Computed values

| Compound | Symmetry | Case | Functional | Surface energy σ [J m⁻²] |
|---|---|---|---|---|
| TiZn2Sn | P4/mmm | (221) surface | r²SCAN | 1.09 |